Na2CoGeO4 (space group Pmn2_1) (+1% biaxial strain in the (100) plane) was studied in GGA-PBEsol, where its max. atomic spin moment ms equals 2.492 μ_B, its total energy per atom referenced to zero strain equals 1.016 meV/atom and its average in-plane stress (tensile positive) equals 1.439 GPa. Experimentally, unstrained Na2CoGeO4 (phase not stated) has an ordered moment of 3 μB (for Co, 1.2 K).